* Ga₂TeS₄ [I4/m], N_S defect, in the growth that favours it most: r2SCAN+rVV10 with HSE06 band edges (remark: further charges may be stable) formation energy with Fermi level in mid gap 2.53 eV
* Ca₂MgO₃ [P-3m1], Li_Ca defect, in the growth that favours it most: r2SCAN with HSE06 band edges (remark: further charges may be stable) formation energy with Fermi level in mid gap -0.68 eV
* Ba₆SnNb₄O₁₈ [R-3m], K_Ba defect, site 6c at 0 0 0.36, in the growth that favours it most: r2SCAN with HSE06 band edges (remark: further charges may be stable) formation energy with Fermi level in mid gap -0.08 eV
* CsRb₂CdH₅ [I4/mcm], Csᵢ defect, in equilibrium with the phases into which the crystal would decompose: r2SCAN with HSE06 band edges formation energy with Fermi level in mid gap 1.80 eV
* Ca₆SnO₈ [Fm-3m], Oᵢ defect, in the growth that favours it most: r2SCAN with HSE06 band edges formation energy with Fermi level in mid gap 2.08 eV
* cubic InAs [F-43m], Niᵢ defect, in the growth that favours it most: r2SCAN+rVV10 with HSE06 band edges (remark: further charges may be stable) formation energy with Fermi level in mid gap 1.50 eV
* CsAsSe2 [Pbca], interstitial Se, in the growth that favours it most: r2SCAN+rVV10 with HSE06 band edges (remark: further charges may be stable) formation energy with Fermi level in mid gap 0.79 eV
* AgScSe₂ [P-3m1], Sr_Ag defect, in the growth that favours it most: r2SCAN with HSE06 band edges formation energy with Fermi level in mid gap 1.15 eV
* ordered Mg₀.₅Hg₀.₅S [P3m1], S_Hg defect, in the growth that favours it most: r2SCAN with HSE06 band edges (remark: further charges may be stable) formation energy with Fermi level in mid gap 1.79 eV
* Cu₂CdGeSe₂S₂ [C2], Li_Cd defect, in the growth that favours it most: r2SCAN with HSE06 band edges formation energy with Fermi level in mid gap 0.13 eV
* GaTeCl [Pnnm], N_Te defect, in the growth that favours it most: r2SCAN+rVV10 with HSE06 band edges (remark: further charges may be stable) formation energy with Fermi level in mid gap 1.79 eV
* Ag₂Al₂TeS₃ [C2], Te_S defect, site 4c at 0.25 0.29 0.7, in the growth that favours it most: r2SCAN with HSE06 band edges formation energy with Fermi level in mid gap 0.14 eV
* kesterite Ag₂ZnSnTe₄, Al_Sn defect, in the growth that favours it most: r2SCAN+rVV10 with HSE06 band edges formation energy with Fermi level in mid gap 0.02 eV
* BaPr₂Sc₂O₇ [P4₂/mnm], F_O defect, site 8j at 0.31 0.31 0.29, in the growth that favours it most: r2SCAN with HSE06 band edges (remark: further charges may be stable) formation energy with Fermi level in mid gap -1.18 eV
* ordered Hf₀.₂₅Ti₀.₇₅O₂ [P-1], Hᵢ defect, in the growth that favours it most: r2SCAN with HSE06 band edges formation energy with Fermi level in mid gap 0.25 eV
* MgB₂C₂ [Cmce], V_C defect, site 8f at 0 0.08 0.77, in the growth that favours it most: r2SCAN with HSE06 band edges (remark: further charges may be stable) formation energy with Fermi level in mid gap 3.42 eV